Ru₂CaAs₂ [I4/mmm, No. 139]
functional: r2SCAN meta-GGA
shear modulus: 59 GPa
Young's modulus: 148 GPa